With r²SCAN + SOC, we obtain for Y2CoNiC (space group P4/mmm) a magnetocrystalline anisotropy constant of -0.11 MJ/m³ and a magnetic anisotropy ΔE of -0.057 meV per magnetic atom.
With r²SCAN+rVV10, we obtain for La3Au3Sb4 (space group I-43d) (at 300 K) an upper cut-off frequency enclosing 50% of the integrated spectral thermal conductivity κ(ω) of 27 cm^-1 and an upper cut-off frequency enclosing 90% of the integrated spectral thermal conductivity κ(ω) of 56 cm^-1.
With DFT-r2SCAN, we obtain for Pd2Au2Zn3 (space group C2/m) an absolute value of eQV_zz/h at the gold nucleus of 278 MHz and a frequency of the uppermost Au NQR line of 139 MHz.
Calculations on Ni9IrZn2 (space group P4/mmm) with DFT-r2SCAN yield an electric field gradient Vzz at Ir of -2.54 ×10²¹ V/m², a (Vxx − Vyy)/Vzz at the Ir site of 0.00, an absolute value of eQV_zz/h at the iridium nucleus of 50.2 MHz and a frequency of the uppermost Ir NQR line of 25.1 MHz.
Calculations on MoCrP (space group Pnma) with r²SCAN + SOC yield a Cr orbital moment for magnetization along the b axis of 0.015 μB and a m_orb(Cr) for M ∥ a of 0.013 μB.
With DFT-r2SCAN, we obtain for TiTa2Ir (space group Ama2) an electric field gradient Vzz at Ir of -4.07 ×10²¹ V/m² and a (Vxx − Vyy)/Vzz at the Ir site of 0.83.
Calculations on V3Fe8Al (space group P3m1) with r²SCAN + SOC yield an orbital moment μL of Al for spins parallel to the c axis of -0.002 μB and a m_orb(Al) for M ∥ a of -0.003 μB.
With r²SCAN + SOC, we obtain for FeNi3Pt12 (space group P4/mmm) an orbital moment μL of Fe for spins parallel to the c axis of 0.095 μB and a m_orb(Fe) for M ∥ a of 0.076 μB.